| Compound | Symmetry | System | Method | Remark | Result | measured |
|---|---|---|---|---|---|---|
| orthorhombic barium cadmium sulfide (Ba₂CdS₃) | Pnma | Sc substituting for Ba (10-fold site), site fraction 1/16 | hybrid DFT (HSE06) | - | calculated widest gap near the Fermi level 2.884 eV; calculated gap between filled and empty levels 0.000 eV | - |
| orthorhombic thallium indium iodide (Tl₄InI₅) | Immm | (010) facet, 6.9 Å thick | hybrid DFT (HSE06) | - | surface energy 0.05 J/m2 | - |
| Sc2N | - | (001) film, about 7 Å thick | DFT (r2SCAN) | - | density of states within about 0.2 eV of the Fermi level 1.194 states/eV per atom | - |
| hexagonal strontium copper germanide (SrCu₃Ge₂) | P6₃/mmc | neutral vacancy on the Cu sublattice (7-fold site), 36-atom supercell | hybrid DFT (HSE06) | - | density of states within about 0.4 eV of the Fermi level 0.332 states/eV per atom | - |
| tetragonal hafnium aluminum carbide (HfAlC₂) | P4/mmm | (110) facet, 11.3 Å thick | hybrid DFT (HSE06) | - | work function 4.44 eV | - |
| monoclinic Na₂ZnGeO₄ | Pc | neutral vacancy on the Na sublattice (site 2 of 2), supercell size: 32 atoms, reference: pure elements | hybrid DFT (HSE06) | doubtful: it includes the strain energy of another functional's geometry | defect formation energy 5.29 eV | - |
| monoclinic tantalum molybdenum aluminum nitride (Ta₂MoAlN₂) | P2₁/m | - | DFT-PBEsol | - | density of states within about 0.4 eV of the Fermi level 0.373 states/eV per atom | - |
| tetragonal intermetallic LaPb | I4₁/amd | - | hybrid DFT (HSE06) | - | density of states within about 0.2 eV of the Fermi level 0.537 states/eV per atom; mean Fermi velocity 5.461 10⁵ m/s | - |
| NiAs-type baria(112̄0) surface | P6₃/mmc | 3.7 Å thick | HSEsol | - | calculated band gap 2.11 eV | bulk BaO (NaCl structure, Fm-3m): band gap = 3.98 eV (2 K, direct, at X) |
| LaNiAgSi2 | P4/nmm | - | PET-OMat-S (machine-learned potential) | - | energy of formation -0.65 eV/atom | - |
| Co3Pt5 | P4/mmm | (110) surface, 3.8 Å film | MACE-MPA-0 (machine-learned potential) | - | surface energy 2.07 J/m2 | - |
| tetragonal intermetallic MnFe₇(100) surface | I4/mmm | 7.9 Å thick | DFT-PBEsol | - | net moment 2.12 μB/atom | - |